First-principles data

ωB97M-V/SMD//B3LYP-D4 predicts that the breaking of the Si-Ge bond in a cluster model of SiGe, SiH2(GeH3)-GeH3, on reaction with HF in the aqueous phase (1 further explicit water, etchant at 1 mol/L, associative path) (remark: this method missed its lab check) has a Gibbs free energy of association of the separated reactants into the reactant complex at 25 °C of 28.1 kJ/mol, a ΔG(separated reactants → intermediate adduct) at 25 °C of 130.6 kJ/mol and a ΔG_TS2 (Si-Ge breaking + H transfer, T = 25 °C, relative to the free reactants) of 133.9 kJ/mol.
ωB97M-V/C-PCM//B3LYP-D4 gives cleavage of the Si-O bond of Si(CH3)2-O by OH⁻ in aqueous solution, ring Si(CH3)2O(SiH2O) (cluster model of a low-k organosilicate) (3 further explicit waters, etchant at 1 mol/L, direct path with no adduct) (remark: this method missed its lab check) a Gibbs free energy of association of the separated reactants into the reactant complex at 25 °C of 36.9 kJ/mol, a relative free energy of the transition state with respect to the separated reactants, one Si-O bond forms, another Si-O bond breaks and H transfers, 25 °C of 39.4 kJ/mol and a ΔG(separated reactants → product complex) at 25 °C of -105.3 kJ/mol.
ωB97M-V/C-PCM//B3LYP-D4 predicts that the aqueous cleavage of the Ga-O bond of Ga(OH)2(H2O)-OSn(OH)3 (a cluster model of an oxide of In, Ga, Zn or Sn, such as IGZO or ITO) by acid hydrolysis with H3O⁺ (3 further explicit waters, etchant at 1 mol/L, hydrolysis) (remark: this method missed its lab check; a structure keeps a stray imaginary mode; includes the metal's uptake of water; the metal may hold too few waters; forms with a further bridge, which can be much lower, were left out) has a Gibbs free energy of association of the separated reactants into the reactant complex at 25 °C of -87.0 kJ/mol.
PBE0-D3(BJ)/SMD//B3LYP-D4 gives the acetic-acid-assisted wet-etch step in which water cleaves the Si-O bond of SiF3-OSi(OH)3, a cluster representing SiO2 (3 further explicit waters, etchant at 1 mol/L, associative path) (remark: this method missed its lab check) a Gibbs free energy of association of the separated reactants into the reactant complex at 25 °C of 8.3 kJ/mol, a Gibbs free energy change at 25 °C from the separated reactants to transition state 1 (Si-O bond-forming step) of 16.2 kJ/mol, a free energy of intermediate 1 (adduct) at 25 °C with respect to the separated reactants of 1.3 kJ/mol, a Gibbs free energy change ΔG on going from the separated reactants to the second TS (Si–O bond formation) at 25 °C of 33.5 kJ/mol, a free energy of intermediate 2 (an adduct) with respect to the isolated reactants at 25 °C of 12.8 kJ/mol and a Gibbs free energy of the third intermediate (adduct) relative to the separated reactants at 25 °C of 27.0 kJ/mol.
ωB97M-V/SMD//B3LYP-D4 predicts that Ga(OH)2(H2O)–OGa(OH)2(H2O) + H3O⁺(aq) (Ga–O acid hydrolysis, Ga2O3 cluster model) (3 further explicit waters, etchant at 1 mol/L, hydrolysis) (remark: this method missed its lab check; includes the metal's uptake of water; the metal may hold too few waters; forms with a further bridge, which can be much lower, were left out) has a Gibbs free energy of association of the separated reactants into the reactant complex at 25 °C of -24.5 kJ/mol, a Gibbs energy of activation Δ‡G from separated reactants (gallium–oxygen bond cleavage, T = 25 °C) of 17.3 kJ/mol and a ΔG(separated reactants → product complex) at 25 °C of -6.8 kJ/mol.
PBE0-D3(BJ)/SMD//B3LYP-D4 predicts that the aqueous cleavage of the Si-O bond of Si(OSiH3)F2-OSiH3 (a cluster model of SiO2) by acid hydrolysis with H3O⁺ (2 further explicit waters, etchant at 1 mol/L, associative path) (remark: this method missed its lab check; probably too high, as the hydronium must stay beside the bond) has a Gibbs free energy of association of the separated reactants into the reactant complex at 25 °C of 34.4 kJ/mol, a Gibbs free energy change at 25 °C from the separated reactants to transition state 1 (Si-O bond-forming step) of 80.8 kJ/mol, a free energy of intermediate 1 (adduct) at 25 °C with respect to the separated reactants of 76.9 kJ/mol, a TS2 free energy referenced to the free reactants (H-transfer step, T = 25 °C) of 77.5 kJ/mol, a free energy of intermediate 2 (an adduct) with respect to the isolated reactants at 25 °C of 78.3 kJ/mol and a Gibbs free energy of the third intermediate (adduct) relative to the separated reactants at 25 °C of 82.9 kJ/mol.
r²SCAN-D4/SMD//B3LYP-D4 predicts that the oxidation of the Cd–Te bond in the CdTe cluster model Cd(OH)(H2O)2-TeH by H2O2 in aqueous solution (3 further explicit waters, etchant at 1 mol/L, multistep oxidation) (remark: this method missed its lab check; a structure keeps a stray imaginary mode; includes the metal's uptake of water; the metal may hold too few waters) has a Gibbs free energy of association of the separated reactants into the reactant complex at 25 °C of -10.4 kJ/mol, a Gibbs energy of the first transition state relative to the separated reactants (Te-O forms, O-O breaks and H transfer, 25 °C) of 26.1 kJ/mol, a Gibbs energy of the first intermediate relative to the separated reactants, with the bond whole and no new group other than water on the metal after the oxidant has split, 25 °C of -181.7 kJ/mol, a TS2 free energy referenced to the free reactants (H-transfer step, T = 25 °C) of -188.9 kJ/mol, a ΔG_INT2 vs. infinitely separated reactants, intact bond and no new non-aqua ligand at the metal after oxidant scission, 25 °C of -186.0 kJ/mol and a ΔG‡ for Cd-O bond formation via TS3 measured from the separated reactants at 25 °C of -176.2 kJ/mol.
r²SCAN-D4/SMD//B3LYP-D4 gives the reaction of Si(NHSiH3)2(NH2)-NH2 (Si3N4 cluster model) with two HF in water to break the Si–N bond (3 further explicit waters, etchant at 1 mol/L, its parts already together, associative path) (remark: this method missed its lab check) a Gibbs free energy of association of the separated reactants into the reactant complex at 25 °C of -14.7 kJ/mol, a relative Gibbs energy of TS1 (Si-F bond forming and H transfer, 25 °C, separated reactants taken as zero) of 3.4 kJ/mol, a free energy of intermediate 1 (adduct) at 25 °C with respect to the separated reactants of -49.9 kJ/mol, a relative Gibbs energy of TS2 (2 H transfers, 25 °C, separated reactants = 0) of -52.1 kJ/mol, a free energy of intermediate 2 (an adduct) with respect to the isolated reactants at 25 °C of -79.5 kJ/mol and a relative Gibbs energy of TS3 (Si-N scission, 25 °C, separated reactants = 0) of -41.4 kJ/mol.
PBE0-D3(BJ)/SMD//B3LYP-D4 gives the reaction of aqueous OH⁻ with Si(SiH3)3-Cl (a cluster model of Si after halogen etching) that breaks the Si-Cl bond (6 further explicit waters, etchant at 1 mol/L, direct path with no adduct) (remark: this method missed its lab check) a Gibbs free energy of association of the separated reactants into the reactant complex at 25 °C of 29.4 kJ/mol and a ΔG(separated reactants → product complex) at 25 °C of -74.6 kJ/mol.
PBE0-D3(BJ)/SMD//B3LYP-D4 predicts that the aqueous cleavage of the Si-Si bond of SiH2(SiH3)-SiH3 (a cluster model of silicon) by water (no further explicit waters, etchant at 1 mol/L, direct path with no adduct) (remark: this method missed its lab check) has a Gibbs free energy of association of the separated reactants into the reactant complex at 25 °C of 10.0 kJ/mol, a TS ΔG relative to infinitely separated reactants, Si-O bond formation, Si-Si bond cleavage and H transfer, 25 °C of 176.7 kJ/mol and a ΔG(separated reactants → product complex) at 25 °C of -28.8 kJ/mol.
ωB97M-V/C-PCM//B3LYP-D4 predicts that the cleavage of the Zr–O bond by aqueous F⁻ in the Zr(OH)F2-OZr(OH)3 cluster model of ZrO2 (3 further explicit waters, etchant at 1 mol/L, a path on which the metal first binds the new group) (remark: this method missed its lab check; includes the metal's uptake of water; the metal may hold too few waters; forms with a further bridge, which can be much lower, were left out) has a Gibbs free energy of association of the separated reactants into the reactant complex at 25 °C of -120.3 kJ/mol, a relative Gibbs energy of TS1 (Zr-F bond forming and H transfer, 25 °C, separated reactants taken as zero) of -114.0 kJ/mol, a Gibbs energy change at 25 °C from the separated reactants to the first intermediate (bond uncleaved, metal bearing a new group other than water) of -190.9 kJ/mol, a TS2 free energy referenced to the free reactants (H-transfer step, T = 25 °C) of -149.2 kJ/mol, a Gibbs energy of the 2nd intermediate with respect to the infinitely separated reactants at 25 °C (bond retained, new group other than water coordinated to the metal) of -209.5 kJ/mol and a relative Gibbs energy of TS3 (Zr-O scission, 25 °C, separated reactants = 0) of -129.9 kJ/mol.
ωB97M-V/C-PCM//B3LYP-D4 predicts that the oxidation of SiF3-CH2SiH3 at its Si-C bond by HO2⁻ ion in water (cluster model of SiC or SiCO) (3 further explicit waters, etchant at 1 mol/L, multistep oxidation) (remark: this method missed its lab check) has a Gibbs free energy of association of the separated reactants into the reactant complex at 25 °C of 24.5 kJ/mol, a free energy of intermediate 1 (adduct) at 25 °C with respect to the separated reactants of -40.0 kJ/mol, a Gibbs free energy change ΔG on going from the separated reactants to the second TS (Si–O bond formation) at 25 °C of -18.8 kJ/mol, a free energy of intermediate 2 (an adduct) with respect to the isolated reactants at 25 °C of -18.2 kJ/mol and a ΔG(separated reactants → product complex) at 25 °C of -374.6 kJ/mol.
LC-ωPBE-D3(BJ)/SMD//B3LYP-D4 predicts that the cleavage of the Ge–O bond by aqueous HF2⁻ in the Ge(OH)3-OGe(OH)3 cluster model of GeO2 (4 further explicit waters, etchant at 1 mol/L, associative path) (remark: this method missed its lab check) has a Gibbs free energy of association of the separated reactants into the reactant complex at 25 °C of 7.5 kJ/mol, a Gibbs free energy change at 25 °C from the separated reactants to transition state 1 (Ge-F bond-forming step) of 26.8 kJ/mol, a free energy of intermediate 1 (adduct) at 25 °C with respect to the separated reactants of 7.5 kJ/mol, a free energy of intermediate 2 (an adduct) with respect to the isolated reactants at 25 °C of 12.0 kJ/mol, a relative Gibbs energy of TS3 (Ge-O scission, 25 °C, separated reactants = 0) of 23.6 kJ/mol and a ΔG(separated reactants → product complex) at 25 °C of -14.2 kJ/mol.
ωB97M-V/SMD//B3LYP-D4 gives the aqueous cleavage of the Si-C bond of SiF3-CH2F (a cluster model of a low-k film, as made or after a plasma) by HF (3 further explicit waters, etchant at 1 mol/L, associative path) (remark: this method missed its lab check) a Gibbs free energy of association of the separated reactants into the reactant complex at 25 °C of 24.1 kJ/mol, a Gibbs energy of the first transition state relative to the separated reactants (Si-F forms, Si-O forms and H transfer, 25 °C) of 57.8 kJ/mol, a ΔG(separated reactants → intermediate adduct) at 25 °C of 18.8 kJ/mol, a Gibbs free energy of TS2 (Si–C bond cleavage with H transfer) relative to the separated reactants at 25 °C of 118.6 kJ/mol and a ΔG(separated reactants → product complex) at 25 °C of -106.9 kJ/mol.
ωB97M-V/C-PCM//B3LYP-D4 gives silicon–carbon bond scission by the NH2O⁻ ion in water for SiC or SiCO modeled as the cluster Si(OH)F2-CH2SiH3 (3 further explicit waters, etchant at 1 mol/L, associative path) (remark: this method missed its lab check) a Gibbs free energy of association of the separated reactants into the reactant complex at 25 °C of -43.8 kJ/mol, a Gibbs energy of the first transition state relative to the separated reactants (2 Si-O bonds form and H transfer, 25 °C) of 58.5 kJ/mol, a ΔG(separated reactants → intermediate adduct) at 25 °C of 1.7 kJ/mol, a Gibbs free energy of TS2 (Si–C bond cleavage with H transfer) relative to the separated reactants at 25 °C of 65.7 kJ/mol and a ΔG(separated reactants → product complex) at 25 °C of -129.0 kJ/mol.
LC-ωPBE-D3(BJ)/SMD//B3LYP-D4 predicts that the aqueous cleavage of the Si-N bond of Si(NH2)(OH)2-NHSiH3 (a cluster model of silicon nitride) by H2PO4⁻ (3 further explicit waters, etchant at 1 mol/L, associative path) (remark: this method missed its lab check) has a Gibbs free energy of association of the separated reactants into the reactant complex at 25 °C of -1.0 kJ/mol, a Gibbs free energy change at 25 °C from the separated reactants to transition state 1 (Si-O bond-forming step) of 20.0 kJ/mol, a free energy of intermediate 1 (adduct) at 25 °C with respect to the separated reactants of -34.3 kJ/mol, a TS2 free energy referenced to the free reactants (H-transfer step, T = 25 °C) of -2.3 kJ/mol, a free energy of intermediate 2 (an adduct) with respect to the isolated reactants at 25 °C of -10.6 kJ/mol and a relative Gibbs energy of TS3 (Si-N scission, 25 °C, separated reactants = 0) of 7.0 kJ/mol.